GLLB-SC gives tetragonal barium titanate (under uniaxial strain of -4.5% in the [001] direction, other dimensions fixed) an effective mass of electrons of 0.82 m0. Measurements on BaTiO3 (P4mm) find an electron mass of 6.5 m_e (n-type).